crystal  symmetry  theory  heat of formation [eV atom⁻¹]
ordered Mg₀.₅Zn₀.₅O  No. 26  r2SCAN  -2.3